DFT results

Calculations on atomic Rh adsorbed on Rh(111) precovered with 23.8 B per nm² (1.01 nm² cell) with rev-vdW-DF2 (remark: the surface itself rearranges; the layer rearranges into a lower form than its reference; an adsorbed state may be short-lived; the layer has a lower arrangement that the search missed) yield a d_min(Rh–B), adsorbate Rh to surface B of 1.94 Å and a shortest Rh-Rh bond length at the adsorbate/surface interface of 3.00 Å.